Computed values

We ran PET-MAD-S 1.6 (machine-learned potential) on Zr3GeO8 [I-42m, no. 121] (-2% uniaxial deformation along [110]) and found that its strain-induced change in total energy is 4.115 meV atom⁻¹ and its applied uniaxial stress (σ > 0 for tension) is -6.090 GPa. When Ag5In3Sb4 [Pmm2, no. 25] (-0.8% equibiaxial strain in (001)) is calculated with MACE-MPA-0 (machine-learned potential), the strain-induced change in total energy is 0.459 meV atom⁻¹ and the mean in-plane normal stress in the tension-positive convention is -0.388 GPa. When VFeP2S6 [C2, no. 5] (+1% equibiaxial strain in (001)) is calculated with HSE06 (remark: doubtful: it includes the strain energy of another functional's geometry), the strain-induced change in total energy is 1.765 meV atom⁻¹. We ran PET-MAD-S 1.6 (machine-learned potential) on In2GaAlN4 [P3m1, no. 156] (-1% equibiaxial strain in (0001)) and found that its strain-induced change in total energy is 2.746 meV atom⁻¹ and its mean in-plane normal stress in the tension-positive convention is -3.394 GPa. We ran PBEsol+D3(BJ) on Ga3AlP2As2 [Amm2, no. 38] (+2.4% uniaxial deformation along [010]) (remark: doubtful: it includes the strain energy of another functional's geometry) and found that its strain-induced change in total energy is 10.51 meV atom⁻¹. We ran SevenNet-l3i5 (machine-learned potential) on Fe4O3F5 [Amm2, no. 38] (-2.25% uniaxial deformation along [010]) and found that its strain-induced change in total energy is 2.495 meV atom⁻¹ and its applied uniaxial stress (σ > 0 for tension) is -3.004 GPa. When NiAs-type MnSe [P63/mmc] (+1% biaxial strain in the (0001) plane) is calculated with PET-OMat-S (machine-learned potential), the strain-induced change in total energy is 1.174 meV atom⁻¹ and the mean in-plane normal stress in the tension-positive convention is 0.952 GPa. When Li2TaNbO6 [C2, no. 5] (-1.5% equibiaxial strain in (001)) is calculated with LDA, the strain-induced change in total energy is 4.805 meV atom⁻¹ and the mean in-plane normal stress in the tension-positive convention is -4.656 GPa.